Calculated properties

With r²SCAN, we obtain for LaSc2Ge4 [Immm] an average interband ε₂ between 800 and 2500 nm of 33.

Calculations on Al2 In1 Ti3 [No. 123] with r²SCAN yield a volume of 17 Å3/atom.

With r²SCAN, we obtain for Ba1 Ca2 Ga2 Mg2 [No. 166] a wavelength of the reflectance dip of 440 nm and a reflectance R(λ_dip) of 47 %.

Calculations on Ca3 O8 Ta2 [No. 15] with r²SCAN yield an elastic stiffness constant C46 of 1.5 GPa.

With r2SCAN+rVV10, we obtain for Cs1 K2 Te6 [No. 12] a N(EF) including spin-orbit coupling of 0.27 per eV per atom.

Calculations on C3H7FeN2O2S [No. 2] with r2SCAN+rVV10 yield a m* of holes at 3° from the a-axis of 1.8 m_e and a hole effective mass at 13° from the b axis of 23 m_e.

Calculations on GdOF [R-3m] with r²SCAN yield a B/G of 2.16, a longitudinal wave speed cL of 5.43 km/s, a shear-wave speed cs of 2.91 km/s, a mean sound speed of 3.25 km/s, a Debye temperature θD of 403 K and a glass limit of κ_lat of 1.1 W/(m K).

With r2SCAN+rVV10, we obtain for Br9 Cs3 In2 [No. 194] a rigidity modulus of 8.1 GPa, an E of 20.6 GPa, a Poisson's coefficient ν of 0.28, a ρ of 4.60 g/cm3, a B of 15.4 GPa and a universal anisotropy index (5G_V/GR + KV/KR − 6) of 0.46.